trigonal NbCr3Al2C2 (space group #156), (0001)-plane biaxial strain: -1% by r2SCAN+rVV10 (remark: doubtful: the average over energy may be far from the value at the Fermi level itself, and can even change the other way) => DOS near EF (about ±0.2 eV) 0.635 states/eV per atom
tetragonal Mn2CoZnC (space group #123) by PBEsol+SOC => calculated Eg 0.00 eV
monoclinic Rb2AsGeH (space group #11), same cell size and shape as Rb2AsSnH by hybrid DFT (HSE06) => calculated Eg 0.43 eV
Cs2GeClBr3 (space group Immm), -3% biaxial strain in the (001) plane by vdW-DF-C09 => calculated Eg^dir 1.176 eV
trigonal InGaAlAs3 (space group #156) by SCAN => directionally averaged hole effective mass (harmonic mean) 0.109 m_0
Li4UO5 (space group I4/m), +1.5% biaxial strain in the (001) plane by DFT (PBEsol) => energy difference ΔE with respect to the unstrained lattice 2.045 meV per atom, mean in-plane stress σ∥ (positive = tensile) 2.127 GPa
trigonal MoCl6 (space group #162) by DFT-LDA => directionally averaged hole effective mass (harmonic mean) 2.418 m_0
tetragonal ZnSeO4 (space group #88), uniaxial strain ∥ [100]: +0.75% by r2SCAN+D3(BJ) => calculated Eg 2.76 eV
trigonal InMnVF6 (space group #163) by PET-OMat-S (machine-learned potential) => Voigt–Reuss–Hill shear modulus 13.32 GPa, Hill Young's modulus EH 34.94 GPa, max. Γ phonon freq. (computed cell) 527.3 cm-1, configurational energy (P312 ordering taken as zero) -0.127 meV per atom, VRH Poisson's ratio 0.312, vL (polycrystal) 3.734 km s⁻¹
trigonal Hf2SnS4Se2 (space group #156), (0001)-plane biaxial strain: +1.5% by HSE06+BSE => lowest direct exciton binding energy 0.293 eV
cubic TiFe4In (space group #216), (111)-plane biaxial strain: +2.4% by DFT-LDA (remark: doubtful) => magnetic moment 0.94 μB/atom
rhombohedral Sr4Se3 (space group #166) by DFT (r2SCAN) => lowest optical phonon frequency at Γ (imaginary shown as negative) 43.82 cm-1